formula & space group & case & method & remark & result \\
\hline
Rb₂KTaO₈ & I-42m, no. 121 & - & PBEsol & - & calculated band-gap energy 3.15 eV \\
Ba₂BiSb₂(001) surface & Immm, no. 71 & thickness t = 15.0 Å & PBEsol & - & surface energy per unit area 0.71 J m-2 \\
WMo₂VS₈ & Imm2, no. 44 & - & r2SCAN+D3(BJ)-ATM & - & density of electronic states g(E) within roughly 0.4 eV on either side of the Fermi level 0.220 states/eV per atom \\
RuIrNiCu & Pmm2, no. 25 & - & PBE & - & incompressibility 238 GPa \\
Al2NP & P3m1 & (11-20) surface, 5.2 Å film & revPBE+D3(BJ) & - & E_vac − E_VBM 5.44 eV \\
ordered Sn₀.₂Si₀.₈C & R3m, no. 160 & N_C center (site 5 of 5), sublattice concentration 1/15 & GFN1-xTB (tight binding) & - & calculated largest energy gap near the Fermi level 1.569 eV; calculated occupied-unoccupied gap 0.000 eV \\
In2Ga3AlSb5As & Cm & - & r2SCAN & - & density ρ 5.324 g/cc; nearest-neighbor distance averaged over all atoms 2.629 Å; length of lattice vector a 22.72 Å; unit-cell parameter b 4.372 Å; c 7.219 Å; conventional unit cell angle β 90.02 deg \\
MgCd₃HgTe₅ & Imm2, no. 44 & - & LDA & doubtful: it includes the strain energy of another functional's geometry & enthalpy of formation -0.33 eV/atom \\